Simulation summary

crystal  space group  case  functional  remark  result
CSScY  #186  -  PBEsol  -  compression modulus 122 GPa
Na6S2Se  #139  -  r2SCAN  -  cell volume per atom 24.0 Å^3/atom
InV2W  #123  -  HSE06  -  compression modulus 159 GPa
HfMnPtTi  #99  -  r²SCAN+rVV10  -  D(E) averaged from about 0.2 eV below to about 0.2 eV above E_F 0.549 states/eV per atom; Fermi velocity averaged over the Fermi surface 4.211 10⁵ m/s
CsH2O3PS  #8  -  r2SCAN  -  enthalpy of formation -1.67 eV atom⁻¹
NaLiSe  P42/mmc  -  SCAN+rVV10  -  average electron effective mass 0.28 m_e
HNaSeZn  #166  ε_biax = -0.75% in the (11-20) plane  rev-vdW-DF2  -  calculated electronic band gap 1.97 eV
ordered TiS1.5Te0.5  #156  -  HSE06  doubtful: it includes the strain energy of another functional's geometry  enthalpy of formation -1.30 eV atom⁻¹
AlB2GaN4  #6  -  HSE06  -  calculated electronic band gap 5.28 eV
In2O6SnSr  #146  -  HSE06  -  calculated E_g (direct) 3.128 eV
BaAu2SiS3Se  P1  -  PBEsol  -  enthalpy of formation -0.84 eV atom⁻¹
Br5Cs2MoO  #107  under biaxial strain of +3% in the (001) plane, other dimensions fixed  HSE06  without LO-TO splitting  top zone-centre optical mode 1025 cm-1